Computed values

r2SCAN predicts that the (10-11) surface of Cs2C2 (cesium carbide) (space group P-62m, #189) has a γ_surf of 0.2 J/m^2.

r2SCAN predicts that the AsCdCsK3P (11-20) surface (space group R3m, #160) has a γ_surf of 0.3 J/m^2.

r2SCAN gives the CaMnO6YZr (111) surface (space group Cc, #9) a γ_surf of 1.3 J/m^2.

r2SCAN gives the (11-20) surface of Nb6Mn6Zn2GeSi3 (space group P-6) a γ_surf of 2.3 J/m^2.

r2SCAN gives the Fe2S8SiZn3 (112) surface (space group P-4, #81) (remark: may be polar) a γ_surf of 0.6 J/m^2.

r2SCAN gives the intermetallic SmCo2Be2 (213) surface (space group I4/mmm, #139) a γ_surf of 1.6 J/m^2.

PBEsol predicts that the (210) surface of CoRhAs (cobalt rhodium arsenide) (space group Pnma, #62) has a γ_surf of 1.5 J/m^2.

r2SCAN gives the intermetallic Mn3Fe (212) surface (space group P4/mmm, #123) a γ_surf of 2.1 J/m^2.

r2SCAN gives the (130) surface of NaCr3Se5 (sodium chromium selenide) (space group Cmcm, #63) a γ_surf of 0.4 J/m^2.

r2SCAN predicts that the (111) surface of ScPdBe2 (space group Fm-3m) has a γ_surf of 1.9 J/m^2.

r2SCAN gives the (121) surface of Nb3Mn3ZnSi2 (space group Pnma) a γ_surf of 2.1 J/m^2.

PBEsol predicts that the (001) surface of LaCrCoSi2 (lanthanum chromium cobalt silicide) (space group P4/nmm, #129) has a γ_surf of 1.6 J/m^2.

r2SCAN predicts that the (100) surface of MgZn2Se3 (magnesium zinc selenide) (space group Imm2, #44) has a γ_surf of 0.5 J/m^2.

r2SCAN predicts that the (10-12) surface of VRu3Si2 (vanadium ruthenium silicide) (space group P-3m1, #164) has a γ_surf of 1.9 J/m^2.

r2SCAN+U gives the (01-12) surface of HgNi3O4 (mercury nickel oxide) (space group P-3m1, #164) a γ_surf of 0.8 J/m^2.

r2SCAN+rVV10 gives the (11-22) surface of KHgAs (space group P63/mmc) (remark: perhaps lowered by a distortion) a γ_surf of 0.5 J/m^2.

r2SCAN gives the (101) surface of PtSe (platinum selenide) (space group P4_2/mmc, #131) a γ_surf of 0.7 J/m^2.

r2SCAN gives the ZnGe2(NH3)2(CH3)2S4 (010) surface (space group I2_12_12_1, #24) a γ_surf of 0.2 J/m^2.

r2SCAN gives the (3-2-12) surface of NiTi6N7 (nickel titanium nitride) (space group R-3, #148) a γ_surf of 1.9 J/m^2.

r2SCAN+rVV10 predicts that the (211) surface of Tl9BiTe6 (thallium bismuth telluride) (space group I4/m, #87) (remark: perhaps lowered by a distortion) has a γ_surf of 0.4 J/m^2.

r2SCAN predicts that the intermetallic La8Ir5Cu (112) surface (space group I-4, #82) has a γ_surf of 0.9 J/m^2.

r2SCAN+rVV10 predicts that the (10-11) surface of pure-silica chabazite (SiO2) (space group R-3m) has a γ_surf of 1.0 J/m^2. Experimentally, SiO2 (quartz, P3121) has a surface energy of 0.5 J/m² ((10-11) face, 77 K).

r2SCAN+D4 gives the intermetallic LiCdBi (111) surface (space group Pnma, #62) a γ_surf of 0.5 J/m^2.

r2SCAN predicts that the (111) surface of Mo2TcB2 (molybdenum technetium boride) (space group P4/mbm, #127) has a γ_surf of 3.0 J/m^2.

r2SCAN+D4 predicts that the (100) surface of cyclododecasulfur (S) has a γ_surf of 0.1 J/m^2.

r2SCAN gives the intermetallic V2PdAu2 (11-2) surface (space group C2/m, #12) a γ_surf of 1.5 J/m^2.

r2SCAN+rVV10 predicts that the (10-14) surface of In2SnSe (indium tin selenide) (space group R3m, #160) has a γ_surf of 0.4 J/m^2.

r2SCAN+rVV10 predicts that the (-211) surface of Tl2Re3Cl18 (thallium rhenium chloride) (space group P1, #1) (remark: may be polar) has a γ_surf of 0.1 J/m^2.

r2SCAN gives the (130) surface of Ti5N4 (titanium nitride) (space group I4/m, #87) a γ_surf of 1.7 J/m^2.

r2SCAN predicts that the beta-B4CaO7 (210) surface has a γ_surf of 1.2 J/m^2.

r2SCAN predicts that the (100) surface of SrTa2H7 (strontium tantalum hydride) (space group I4_1md, #109) has a γ_surf of 0.4 J/m^2.

r2SCAN gives the (130) surface of Ti2TcO6 (titanium technetium oxide) (space group Pnnm, #58) a γ_surf of 0.9 J/m^2.